{"formula": "ordered PbSe₀.₅Te₀.₅", "sg": "Fd-3m", "xc": "r²SCAN+SOC", "remark": "doubtful: it includes the strain energy of another functional's geometry", "enthalpy of formation [eV atom⁻¹]": -0.5}